Computed values

Formula & Space group & System & Theory & Result \\
\hline
Ga2AlBP3Sb & P3m1 & 1 + 1 superlattice & MACE-MPA-0 (machine-learned potential) & G_VRH 28.09 GPa; aggregate Young's modulus Y (VRH) 75.03 GPa; C11 97.80 GPa; C12 48.12 GPa; C13 63.67 GPa; C33 169.9 GPa \\
SrBaC4 & Cm & periodic 1/1 multilayer & PET-OMat-S+D3(BJ) (machine-learned potential) & volume 21.0 Å³ per atom \\
In4Ir & Fmmm & - & HSE06 & calculated bandgap energy 0.00 eV \\
MgSrBa2Se2S2 & Pm & periodic 1/1 multilayer & MACE-MPA-0 (machine-learned potential) & volume 29.8 Å³ per atom \\